First-principles data

Within GGA-PBEsol, hcp Au (space group P63/mmc) (started as hcp) (remark: doubtful) is found to have an energy relative to fcc of 3.22 meV per atom. Cu (space group Im-3m) was studied in PET-OMAD-S (machine-learned potential), where its energy relative to fcc equals 30.77 meV per atom. Within RPA@r²SCAN, Pt (space group Im-3m) (remark: doubtful: it includes the strain energy of another functional's geometry) is found to have an energy relative to fcc of 73.44 meV per atom.